## 2-atom rhenium nucleus on the surface of monolayer MoSe2, lowest-energy structure found, unreacted with the surface
PBEsol results
remark: the same calculation in r2SCAN+rVV10 missed its lab check; rests on an intact structure that is metastable against reacting with the surface
binding energy per atom against isolated adatoms (positive if bound): 1.64 eV
energy to detach one atom as an isolated adatom: 3.27 eV
energy per atom relative to the bulk metal: 5.21 eV
binding energy per atom against free atoms (positive if bound): 3.57 eV

## 2-atom Fe cluster on the hydroxylated m-HfO2 (-111) surface, with terminal and bridging OH coverages of 2.3 and 2.3 nm⁻², lowest-energy structure found, unreacted with the surface
r2SCAN+rVV10 results
remark: this method missed its lab check
binding energy per atom against isolated adatoms (positive if bound): 0.43 eV
energy to detach one atom as an isolated adatom: 0.87 eV
energy per atom relative to the bulk metal: 2.36 eV
binding energy per atom against free atoms (positive if bound): 2.52 eV